When an O atom (neighbours Ga at 1.92 Å (which has 4 O), Ga at 1.97 Å (4 O), In at 2.18 Å (5 O); 2.51 Å from the defect) at an O vacancy (charge +2; the missing O was bonded to 1 In and 2 Ga; nearest metals Ga at 2.3 Å, In at 2.3 Å, Ga at 2.8 Å, Ga at 3.2 Å and Ga at 3.2 Å) in amorphous In-Ga-Zn oxide (In:Ga:Zn = 1:3:2) is calculated with LAK with a full core hole on r2SCAN geometries (remark: such values missed their lab check; a learned potential made the glass), the O K-edge onset energy relative to that of the same atom in the defect-free cell is -0.51 eV and the O K-edge XAS centroid shift vs. the same atom in the defect-free structure is -0.13 eV.